Simulation summary

Crystal; Symmetry; Theory; Lowest zone-center optical phonon frequency (negative if imaginary) [cm^-1]
Cs₂H₂FCl₃; Fmm2, No. 42; optB88-vdW; 18.80